We ran r2SCAN on an O atom (bonded to 1 In, 2 Ga and 1 Zn; 3.46 Å from the defect) at interstitial H (charge -1; as H on metal; nearest metals In at 1.7 Å, Ga at 2.9 Å, In at 2.9 Å, Ga at 3.4 Å and Ga at 3.5 Å) in InGaZnO4 in a low-density amorphous state at 5.53 g/cm³ (remark: not checked against measurements; a learned potential made the glass; usually not the lowest form at this charge; includes a lasting rearrangement of the glass; without the cell's charged background, about 0.2 eV higher per unit of positive charge; with the core hole its sign may differ) and found that its O 1s BE shift (initial state only) vs. mean O BE of the defect-free film is 0.71 eV and its change in the atom's initial-state O 1s binding energy on introducing the defect is 0.04 eV.